Computed values

## thermal ALD of Ni on Ni(111) from Ni(tmeda)Cl2, then (CH3)2NNH2, doses: 10 Pa for 2 s then 100 Pa for 10 s, with 5 s purges, tmeda: tetramethylethylenediamine
a mean-field microkinetic model on rev-vdW-DF2 (worse than guessing on published processes) results
remark: this model missed its lab check; the model has no sink for the precursor's carbon, so any that stays limits growth; self-limited growth, with solid C favoured
net Ni growth per cycle (300 °C): 0.29 atoms/nm²
net Ni growth per cycle (400 °C): 0.90 atoms/nm²